First-principles data

1. Al(100) surface carrying 18.9 adsorbed fluorine atoms per nm², with no termination before adsorption, reaction F(g) → F(surface), 1.27 nm² cell: rev-vdW-DF2//r2SCAN+rVV10 (remark: r2SCAN+rVV10 missed its lab check; a rebuilt layer, which a real surface needn't reach) cumulative average reaction energy up to this coverage, starting from zero -5.81 eV
2. initially clean Si(100)-p(2×2) with buckled dimers after adsorption of 6.8 Br atoms per nm², reaction Br(g) → Br(surface), 1.18 nm² cell: rev-vdW-DF2//r2SCAN+rVV10 (remark: r2SCAN+rVV10 missed its lab check on metals) cumulative average reaction energy up to this coverage, starting from zero -3.48 eV
3. initially clean Ge(100)-p(2×2) with buckled dimers after adsorption of 7.8 Br atoms per nm², reaction HBr(g) → Br(surface) + 1/2 H2(g), 1.28 nm² cell: rev-vdW-DF2//r2SCAN+rVV10 (remark: r2SCAN+rVV10 missed its lab check on metals; a rebuilt layer, which a real surface needn't reach) cumulative average reaction energy up to this coverage, starting from zero -1.04 eV
4. Mo(110) surface carrying 4.8 adsorbed bromine atoms per nm², with no termination before adsorption, reaction Br(g) → Br(surface), 0.84 nm² cell: RPBE//r2SCAN+rVV10 (remark: r2SCAN+rVV10 missed its lab check) cumulative average reaction energy up to this coverage, starting from zero -3.43 eV
5. initially bare monoclinic HfO2 (-111) surface after exchanging 3.1 O nm⁻² for 2 F apiece, reaction O(surface) + 2 HF(g) → 2 F(surface) + H2O(g), 1.31 nm² cell: HSE06//r2SCAN+rVV10 (remark: not checked against measurements) cumulative average reaction energy up to this coverage, starting from zero -2.08 eV, interval-averaged reaction energy (coverage from 1.5/nm² to the current coverage) -1.88 eV
6. hydroxylated β-Ga2O3(010) slab with initial terminal and bridging OH densities of 5.8 and 5.8 nm⁻², respectively, and Cl in place of 8.7 OH per nm², reaction OH(surface) + HCl(g) → Cl(surface) + H2O(g), 1.37 nm² cell: r2SCAN+rVV10 (remark: not checked against measurements; a rebuilt layer, which a real surface needn't reach) cumulative average reaction energy up to this coverage, starting from zero -0.13 eV, interval-averaged reaction energy (coverage from 5.8/nm² to the current coverage) 0.36 eV
7. OH-terminated α-quartz SiO2(0001) (9.7 geminal OH per nm²) after uptake of 0.7 HF per nm², reaction HF(g) → HF(surface, split or whole), 1.44 nm² cell: RPA@PBEsol//r2SCAN+rVV10 (remark: not checked against measurements) cumulative average reaction energy up to this coverage, starting from zero -0.64 eV
8. Cu(100) surface carrying 11.8 adsorbed hydrogen atoms per nm², with no termination before adsorption, reaction 1/2 H2(g) → H(surface), 1.01 nm² cell: rev-vdW-DF2//r2SCAN+rVV10 (remark: r2SCAN+rVV10 missed its lab check) cumulative average reaction energy up to this coverage, starting from zero -0.12 eV, interval-averaged reaction energy (coverage from 7.9/nm² to the current coverage) -0.09 eV
9. initially bare wurtzite ZnO(10-10) after O → 2 Cl substitution of 3.0 O per nm², reaction O(surface) + Cl2(g) → 2 Cl(surface) + 1/2 O2(g), 1.34 nm² cell: HSE06//r2SCAN+rVV10 (remark: not checked against measurements; a rebuilt layer, which a real surface needn't reach) cumulative average reaction energy up to this coverage, starting from zero -1.71 eV
10. F adsorbed on clean NiAl(110), coverage 8.7 nm⁻², reaction 1/2 F2(g) → F(surface), 0.92 nm² cell: rev-vdW-DF2//r2SCAN+rVV10 (remark: r2SCAN+rVV10 missed its lab check; a rebuilt layer, which a real surface needn't reach) cumulative average reaction energy up to this coverage, starting from zero -4.18 eV, interval-averaged reaction energy (coverage from 4.3/nm² to the current coverage) -4.42 eV
11. initially bare amorphous InGaZnO4, after replacing 0.9 O per nm² by 2 F each, reaction O(surface) + F2(g) → 2 F(surface) + 1/2 O2(g), 1.16 nm² cell: rev-vdW-DF2//r2SCAN+rVV10 (remark: not checked against measurements; one patch of a glass that a learned potential made) cumulative average reaction energy up to this coverage, starting from zero -4.74 eV
12. initially bare (10-10) surface of AlN after replacing 1.1 N per nm² with 3 Cl each, reaction N(surface) + 3/2 Cl2(g) → 3 Cl(surface) + 1/2 N2(g), 0.93 nm² cell: r2SCAN+rVV10 (remark: not checked against measurements) cumulative average reaction energy up to this coverage, starting from zero -7.35 eV